(103)-oriented HfPbS3 surface (space group Pnma, orthorhombic) | r²SCAN | surface energy γ: 0.26 J/m2
(111)-oriented K2S3 surface (space group Cmc21, orthorhombic) | r²SCAN | surface energy γ: 0.24 J/m2
(10-11)-oriented Ga2O4Sr surface (space group P63, hexagonal) | r²SCAN | surface energy γ: 1.10 J/m2
(101)-oriented CoFe8 surface (space group I4/mmm, tetragonal) | r²SCAN | surface energy γ: 2.62 J/m2
(21-30)-oriented GaSb3Zr5 surface (space group P63/mcm, hexagonal) | r²SCAN | surface energy γ: 1.41 J/m2
Cu2HgGeTeS3 (space group Cm), (001) surface | r²SCAN (remark: may be polar) | surface energy γ: 0.64 J/m2
CaCu4P2 (space group P42/mnm), (110) surface | r²SCAN | surface energy γ: 1.15 J/m2
(100)-oriented Al4Ga4Mn4Sc surface (space group I4/mmm, tetragonal) | r²SCAN | surface energy γ: 1.34 J/m2
(104)-oriented In2LaNi2 surface (space group P4/nmm, tetragonal), nonmagnetic calculation | r²SCAN | surface energy γ: 1.10 J/m2
(10-2)-oriented NdSb3Te6 surface (space group P21/m, monoclinic) | r2SCAN+rVV10 | surface energy γ: 0.29 J/m2
(10-11)-oriented GeTa2V3 surface (space group P63/mmc, hexagonal) | r²SCAN | surface energy γ: 2.67 J/m2
Ca2InN (space group Cmcm), (021) surface | r²SCAN | surface energy γ: 0.79 J/m2
(041)-oriented CdCsDyTe3 surface (space group Cmcm, orthorhombic) | r²SCAN | surface energy γ: 0.30 J/m2
(10-11)-oriented O6Y3Zr surface (space group R-3, rhombohedral) | r2SCAN+rVV10 (remark: may be polar) | surface energy γ: 1.34 J/m2
(0001)-oriented CrSi2-type Ge2Nb surface | r²SCAN | surface energy γ: 1.86 J/m2
(041)-oriented AuSi surface (space group Cmcm, orthorhombic) | r²SCAN | surface energy γ: 0.71 J/m2
(0001)-oriented CoFe3Nb2 surface (space group P63/mmc, hexagonal) | r²SCAN | surface energy γ: 2.69 J/m2
(201)-oriented CuLiSr surface (space group C2/m, monoclinic) | r²SCAN | surface energy γ: 0.43 J/m2
(001)-oriented Ba3Fe2O6 surface (space group I4/mmm, tetragonal) | r²SCAN | surface energy γ: 0.43 J/m2
(201)-oriented C2Hf4N surface (space group C2/m, monoclinic) | r²SCAN | surface energy γ: 2.31 J/m2
(010)-oriented BiHgNa3 surface (space group P21/m, monoclinic) | r2SCAN+rVV10 | surface energy γ: 0.45 J/m2
(01-12)-oriented Co9Sc2Th surface (space group R-3m, rhombohedral) | r²SCAN | surface energy γ: 2.00 J/m2
(100)-oriented B4Mn3W surface (space group Pm, monoclinic) | r²SCAN | surface energy γ: 2.83 J/m2
(107)-oriented Bi2CdSr surface (space group I4/mmm, tetragonal) | r2SCAN+rVV10 | surface energy γ: 0.68 J/m2